DFT results

Formula & Symmetry & System & Functional & Remark & Result \\
\hline
slab model of the tetragonal HfO$_2$ (001) surface (P42/nmc, free-standing, 6 cation layers) & - & indexed on a 3.6 × 3.6 × 5.2 Å cell, with 2 NH3 taken up on each face per 25 Å² cell & r2SCAN+rVV10 & not checked against measurements; it may have no barrier to the lower form; only metastable & avg. M–NH$_3$ bond length (surface NH$_3$, bound to 1 cation) 2.41 Å; average net charge from Bader analysis of surface NH$_3$ coordinated to 1 metal center 0.02 e; mean bond distance from surface O to its 2 nearest-neighbor cations 2.05 Å; mean QTAIM charge of surface O with 2 nearest-neighbour cations -1.30 e; mean bond distance from surface O to its 4 nearest-neighbor cations 2.22 Å; mean QTAIM charge of surface O with 4 nearest-neighbour cations -1.33 e \\
pristine molybdenum (110) substrate & - & C atom (bonded to H, C and S, and to Mo of the surface) of intact adsorbed thiophene, coverage 0.89 per nm² & r2SCAN+rVV10 & at best metastable, as a reacted form is lower & C-H bond distance 1.09 Å; d_C-C 1.47 Å; C-S bond distance 1.81 Å; C(adsorbate)-Mo(surface) bond distance 2.18 Å; Δz above the uppermost heavy atom of the adsorbate-free surface 2.3 Å \\
amorphous Ga-Zn oxide (Ga:Zn = 5:1) & - & O atom (bonded to 2 Ga and 1 Zn at 1.85 to 2.04 Å), defect-free, quenched sample 2 & LAK on r2SCAN geometries & such values missed their lab check; a learned potential made the glass; the sign means little, as η is near 1 & ¹⁷O quadrupolar coupling constant C_Q 3.96 MHz \\
H$_2$O/Si(111):CH$_3$, with each top-layer Si bonded to a single CH$_3$ & - & coverage 0.87 per nm², intact & r2SCAN+rVV10 & - & smallest interatomic distance between non-bonded adsorbate H and surface C atoms 2.48 Å; largest-magnitude change in O-H bond length on adsorption (signed) 0.002 Å \\
ScPtSi & Pnma & r2SCAN structure, axes b < a < c & HSE06 + Boltzmann transport with a constant relaxation time & the same calculation in r2SCAN missed its lab check on Hall coefficients for a constant mean free path; so anisotropic that a polycrystal's value can lie far from the mean & normal Hall coefficient at 295 K (low field along a, negative for n-type conduction) 5.68 ×10⁻¹⁰ m³/C; 295 K ordinary Hall coeff. (low field, B along b, − for electrons, + for holes) 2.48 ×10⁻¹⁰ m³/C; 295 K low-field ordinary Hall coefficient (B along c, electrons negative, holes positive) 2.56 ×10⁻¹⁰ m³/C; orientation-averaged normal Hall coefficient at 295 K (low field, negative for n-type conduction) 3.57 ×10⁻¹⁰ m³/C \\
bare Si$_{0.5}$Ge$_{0.5}$(100) slab whose surface dimers are buckled with p(2×2) periodicity & - & reaction Ge2H6 → GeH2(GeH3)* + H*, 1.22 nm² cell & rev-vdW-DF2//r2SCAN+rVV10 & r2SCAN+rVV10 missed its lab check on barriers; a lower path may exist; one random arrangement of the alloy & activation energy E$_a$ referenced to the adsorbed state 0.27 eV; transition-state energy relative to the separated reactants -0.32 eV \\
free pair of neutral neon and chromium atoms & - & lowest electronic state found, relative to the separate atoms & scalar-relativistic PBE0 & not checked against measurements & pair interaction energy at an interatomic distance of 0.125 Å 11700.1 eV; pair interaction energy at an interatomic distance of 0.15 Å 8487.5 eV; pair interaction energy at an interatomic distance of 0.2 Å 4842.7 eV; pair interaction energy at an interatomic distance of 0.25 Å 3016.5 eV; pair interaction energy at an interatomic distance of 0.3 Å 2022.9 eV; pair interaction energy at an interatomic distance of 0.35 Å 1428.7 eV \\
interstitial Ni inside the layer in free-standing monolayer 2H-MoTe2 & - & - & hybrid DFT (HSE06) & such sites, shapes and spins missed their lab check & total magnetic moment (spin only) in charge state +1 1 μB; d$_{NN}$(Ni–Mo), q = +1 2.38 Å; net atomic charge of Ni from Bader analysis, charge state +1 -0.23 e; total magnetic moment (spin only) in charge state 0 0.0 μB; d$_{NN}$(Ni–Mo), q = 0 2.37 Å; net atomic charge of Ni from Bader analysis, charge state 0 -0.27 e \\
amorphous indium gallium zinc oxide with an atomic ratio of In:Ga:Zn = 1:3:6 & - & Zn atom (bonded to 4 O; 3.78 Å from the defect) at interstitial H (charge +1; as a hydroxyl; nearest metals Ga at 2.4 Å, Zn at 2.4 Å, Zn at 2.6 Å, Ga at 3.2 Å and Zn at 3.4 Å) & DFT (r2SCAN) & not checked against measurements; a learned potential made the glass; without the cell's charged background, about 0.2 eV higher per unit of positive charge; with the core hole its sign may differ & initial-state Zn 1s core-level binding energy shift relative to the Zn average in the defect-free film -0.02 eV; initial-state Zn 1s core-level binding energy shift relative to the same atom in the defect-free structure 0.15 eV \\
P42/nmc-phase HfO$_2$ with 3.12% Al and 3.12% Gd cation substitution, compensated by vacancies on 1.56% of the O sites & - & stress-free, one quasi-random Hf30AlGdO63 cell & DFT (PBEsol) & not checked against measurements; the tetragonal cell is distorted, and is tetragonal only on average; 4f levels left out & calculated band gap (counting any defect levels) 4.37 eV \\
InGaZnO$_4$ in a low-density amorphous state at 5.24 g/cm³ & - & O atom (bonded to 1 In, 1 Ga and 1 Zn; 3.88 Å from the defect) at interstitial H (charge -1; as a hydroxyl; nearest metals In at 2.6 Å, Zn at 2.6 Å, Ga at 3.0 Å, Ga at 3.0 Å and Ga at 3.1 Å) & LAK on r2SCAN geometries & such values missed their lab check; a learned potential made the glass; metals trap two of the electrons, and in HSE06 such forms are almost never as stable as charge +1 & ¹⁷O quadrupolar coupling constant C_Q -3.65 MHz \\
gas-phase reaction Ca(NEt2)2 → CaH(NEt2) + EtN=CHMe & - & - & ωB97M-V//PBE0-D3(BJ) & not checked against measurements; the saddle lies below the separated products & ΔH^‡(298 K), single step 86.4 kJ/mol; Δ‡G (one step, 298 K, 1 bar) 85 kJ/mol; Δ‡G (one step, 500 K, 1 bar) 84 kJ/mol; Δ‡G (one step, 700 K, 1 bar) 83 kJ/mol \\